DFT results

1. Ir (space group Fm-3m), solute Mn on the (111) surface, unreconstructed, with the B step (close-packed, with a triangular microfacet), on the vicinal (332) surface with terraces 12.5 Å wide, one Mn per 8.1 Å of step, with Mn as an adatom on the terrace, in an fcc hollow: GGA-PBEsol (remark: not checked against measurements; on a coarse k-mesh) energy above its best site as an adatom on the terrace 0.07 eV
2. Cu (space group Fm-3m), foreign Mg atom on the (111) crystal face, Mg adsorbed at a terrace fcc site, one atom every 7.6 Å along the step direction, unreconstructed stepped (332) surface with 11.7 Å wide terraces separated by close-packed, {111}-microfaceted B steps: GGA-PBEsol (remark: not checked against measurements; on a coarse k-mesh) energy above its best site as an adatom on the terrace 0.02 eV